Calculated properties

GGA-PBEsol run on diffusion of Mg along the Mo(110)–TiN(111) coincidence boundary, TiN being Ti-terminated, near-coincidence 14:13 cell, rotated through 0.8°, TiN layer under 0.2% and -2.7% in-plane strain (remark: the same calculation in r2SCAN missed its lab check; an idealized interface) finished: segregation energy from its most stable site in bulk Mo (negative if bound) = -0.01 eV
RPBE run on Mg diffusion along the symmetrical [1-10] tilt boundary (Σ = 3, (111) boundary plane) in body-centred cubic Mo (remark: the same calculation in r2SCAN missed its lab check) finished: segregation energy from its most stable site in bulk Mo (negative if bound) = -0.56 eV